Simulation summary

crystal, symmetry, theory, remark, mixing energy relative to AuAg₄Sn and AuPd₄Sn in the Amm2 structure [meV/atom]
Au2Ag3Pd5Sn2, Cm, MS-PBEl, doubtful: it includes the strain energy of another functional's geometry, -9.631